Calculated properties

- 4H-SiC (P63mc), Rh on Si's site, on the hexagonal site of Si, net spin 2 μB at charge -1 and 3 μB at charge -2: DFT-HSE06 (remark: such barriers missed their lab check, and real ones can be far lower) classical electron capture barrier at charge -1 from the configuration coordinate diagram 0.03 eV, Marcus barrier for electron capture in charge state -1 0.03 eV
- gaseous Ni(CH3N(CH3)CHCH(CH3)O)(dmap), dmap: 1-dimethylamino-2-propoxide: PBE0-D3(BJ)//ωB97X-V (remark: spin-contaminated) energy of the quartet relative to the doublet 41.8 kJ/mol